DFT results

When a Ni atom occupying an Al lattice site in alpha-Al2O3 (charge -1, spin 1, about C3 symmetry, nucleus: Al with 6 O at 1.86 to 1.98 Å, 3.49 Å from the atom with the most spin, mean of 3 alike) is calculated with r²SCAN on HSE06 geometries, the e²qQ/h of ²⁷Al is -3.94 MHz and the net spin within the atom's Voronoi cell is 0.001 electrons.
When Be on Al's site next to Li on Al's site in wurtzite AlN in P63mc (charge -1, spin 1, about C1 symmetry, nucleus: Al with 4 N at 1.87 to 1.91 Å, 4.58 Å from the atom with the most spin) is calculated with HSE, the e²qQ/h of ²⁷Al is 5.39 MHz, the EFG asymmetry parameter η is 0.44, the net spin within the atom's Voronoi cell is -0.003 electrons, the site-projected net spin of s character (PAW sphere) is -0.003 electrons, the Np↑ − Np↓ in the atom's PAW sphere is -0.005 electrons and the d-projected spin magnetization within the atom's PAW sphere is 0.003 electrons.